DFT (r2SCAN) run on SnCoU [#189], (10-10)-oriented surface, 12.0 Å thick (remark: doubtful) finished: work function Φ = 3.23 eV
MACE-MPA-0 (machine-learned potential) run on Mo2N3 [#8], neutral carbon in an interstitial position, supercell of 30 atoms, under nitrogen-rich conditions finished: ΔEf = 1.29 eV
rev-vdW-DF2 run on Ge2SeTe [Pmc21] finished: formation enthalpy = -0.14 eV atom⁻¹
DFT (r2SCAN) run on Cu3In [P63/mmc], (0001) surface, 8.6 Å film finished: average nearest-neighbour interatomic distance = 2.607 Å, film thickness (nucleus to nucleus) = 7.071 Å, minimum interatomic distance = 2.567 Å
r2SCAN+SOC run on NbHf2TiC4 [#10], neutral hafnium on the niobium site, 32-atom cell, chemical potentials of the pure elements (remark: doubtful: it includes the strain energy of another functional's geometry) finished: ΔEf = -0.65 eV
MACE-MPA-0 (machine-learned potential) run on Rh8Mo [#139] finished: volume = 14.4 Å³/atom
PET-OMat-S (machine-learned potential) run on Cu4Co [#166] finished: volume = 11.6 Å³/atom
SOGGA run on Rh3Y2Si [#194], neutral rhodium on the yttrium site, 36-atom cell, chemical potentials of the pure elements (remark: doubtful: it includes the strain energy of another functional's geometry) finished: ΔEf = 2.12 eV
DFT (r2SCAN) run on ordered Mg0.125Zn0.875S0.875Te0.125 [#1] finished: lattice parameter a = 3.903 Å, unit cell dimension b = 7.487 Å, c = 12.11 Å
hybrid DFT (HSE06) run on ordered In0.4Al0.6P0.4As0.6 [#5] finished: calculated minimum direct band gap = 2.187 eV
rMS-RPBEl run on IrMnTaTi [#216], (110)-oriented surface, 8.7 Å thick finished: calculated VBM–CBM gap = 0.00 eV
MACE-MPA-0 (machine-learned potential) run on CoLaGe3 [#107], tin at the germanium position (5-fold site), 1 out of 15 finished: ΔE_sub = 0.65 eV